DFT results

| compound | space group | expt. | theory | E_form [eV/atom] |
|---|---|---|---|---|
| MoBr3 | Pmmn | MoBr3 (phase not stated): formation enthalpy = -284 kJ/mol, or -0.736 eV/atom (298 K) | r²SCAN+rVV10 | -0.77 |